Calculated properties

Task: estimate the r²SCAN+rVV10 result for TiNa2Te3 (C2/m, No. 12).
Answer: magnetic moment per atom 0.00 μB per atom

Q: What does PBEsol give for HfTa5C6 (C2/m)?
A: The magnetic moment per atom is 0.00 μB per atom.

Task: estimate the r2SCAN result for MnP2 (Pnnm, No. 58).
Answer: magnetic moment per atom 0.00 μB per atom

Q: What does HSEsol give for stetindite (CeSiO4)?
A: The magnetic moment per atom is 0.00 μB per atom.

Q: What does r²SCAN+rVV10 give for CdHg2Te2S (P3m1, No. 156)?
A: The magnetic moment per atom is 0.00 μB per atom.

Task: estimate the r2SCAN result for Rh3Ca2Si5 (Ibam, No. 72).
Answer: magnetic moment per atom 0.00 μB per atom

Q: What does r²SCAN+rVV10 give for SrTh2As3 (Immm)?
A: The magnetic moment per atom is 0.00 μB per atom.

Task: estimate the r²SCAN+rVV10 result for CdSnAsP (Cc).
Answer: magnetic moment per atom 0.00 μB per atom

Task: estimate the HSE06 result for InAgTeS (Cc, No. 9).
Answer: magnetic moment per atom 0.00 μB per atom

Q: What does r2SCAN give for TmNiO3 (Pnma) (remark: 4f moments left out)?
A: The magnetic moment per atom is 0.20 μB per atom.

Q: What does r²SCAN+rVV10 give for Zr5P2Te4 (R-3m, No. 166)?
A: The magnetic moment per atom is 0.00 μB per atom.

Q: What does r2SCAN give for SrTa44B90 (C2/m)?
A: The magnetic moment per atom is 0.00 μB per atom.